Calculated properties

According to BEEF-vdW, V2CrFe (Fm-3m, no. 225) (+4.5% shear strain between [110] and [001]) has an electronic density of states near the Fermi level (within about 0.2 eV) of 0.503 states/eV per atom, a Fermi velocity averaged over the Fermi surface of 2.585 10⁵ m/s, an E(ε) − E(0) of 6.004 meV/atom and a shear stress τ of 3.640 GPa.